Simulation summary

- the reaction Ru(CH3)Cp(CO)2* → RuCp(CO)2* + CH3* on Ru(0001) precovered with 1.9 (Cp) per nm², 1.59 nm² cell: RPBE//rev-vdW-DF2 (remark: the clean surface's value is doubtful) energy of the transition state less that on the clean surface, both relative to the gas 0.75 eV